Calculated properties

When the reaction HfH(cyclo[CCHCHCHCH])Cp(NH)Cl* → HfHCp(NH)Cl* + cyclo[CCHCHCHCH]* on Hf/N-terminated HfN(100) is calculated with RPBE//rev-vdW-DF2 (remark: the saddle has no imaginary mode on a rigid slab), the activation barrier from the adsorbed reactant is 1.76 eV. When the reaction H2O* → OH* + H* on Al/Cu-terminated θ-CuAl2(101) is calculated with RPBE//rev-vdW-DF2, the activation barrier from the adsorbed reactant is 0.50 eV and the energy of the transition state relative to the gas-phase reactant is 0.27 eV. We ran optB88-vdW//rev-vdW-DF2 on H loss from HCHO* to give HCO* and H* on the Si-terminated (210) facet of HfSi (axis convention b < c < a) (remark: the same calculation in rev-vdW-DF2 missed its lab check) and found that its activation barrier from the adsorbed reactant is 0.79 eV and its energy of the transition state relative to the gas-phase reactant is -1.10 eV. We ran optB88-vdW//rev-vdW-DF2 on the reaction Cu(cod)* → Cu(cyclo[CH2CH2CHCHCH2CHCHCH])* + H* on Al/Cu-terminated η2-CuAl(001) (axes b < c < a) (cod: 1,5-cyclooctadiene) (remark: the same calculation in rev-vdW-DF2 missed its lab check; the barrier may be too low, as DFT didn't follow the whole path) and found that its activation barrier from the adsorbed reactant is 1.03 eV. When the surface dissociation step C₂H₆* + * → C₂H₅* + H* on Al/Ru-terminated RuAl(110) is calculated with RPBE//rev-vdW-DF2 (remark: the reactant is unbound in this method, so this means little), the activation barrier from the adsorbed reactant is 0.72 eV. When the surface reaction H₂O₂_ads → OOH_ads + H_ads on Rh(111) with 11.9 × 10¹⁴ cm⁻² of preadsorbed O (simulation cell of 1.01 nm² in the surface plane) is calculated with rev-vdW-DF2 (remark: this method missed its lab check on clean surfaces' barriers), the activation barrier from the adsorbed reactant is 1.11 eV and the energy of the transition state relative to the gas-phase reactant is 0.46 eV. When CH₃O* → CH₃* + O* on Ir(100) is calculated with optB88-vdW//rev-vdW-DF2 (remark: the same calculation in rev-vdW-DF2 missed its lab check), the activation barrier from the adsorbed reactant is 1.67 eV. When the AlH(CH₃)₂* → AlH(CH₃)* + CH₃* step on a mixed Al/Sc-terminated Al₃Sc(111) slab carrying 8.6 co-adsorbed Cl per nm² (simulation cell of 1.16 nm² in the surface plane) is calculated with r2SCAN+rVV10//rev-vdW-DF2 (remark: the same calculation in rev-vdW-DF2 missed its lab check on clean surfaces' barriers), the activation barrier from the adsorbed reactant is 1.14 eV.